Within an optimally tuned hybrid (PBE-based), BaZn2O3 (Immm, #71) is found to have a short-range HFX fraction αSR (tuned) of 24.6 % and a mean-square spread of the Wannier orbital chosen for optimal tuning of 1.47 Å².
cubic AgIn5S8 was studied in an optimally tuned hybrid (PBE-based), where its short-range HFX fraction αSR (tuned) equals 24.4 % and its mean-square spread of the Wannier orbital chosen for optimal tuning equals 2.52 Å².
Zr3GeO8 (I-42m, #121) was studied in an optimally tuned hybrid (PBE-based), where its short-range HFX fraction αSR (tuned) equals 24.2 % and its mean-square spread of the Wannier orbital chosen for optimal tuning equals 1.19 Å².
Within an optimally tuned hybrid (PBE-based), LiSrBS3 (Pnma, #62) is found to have a short-range HFX fraction αSR (tuned) of 35.9 % and a mean-square spread of the Wannier orbital chosen for optimal tuning of 5.12 Å².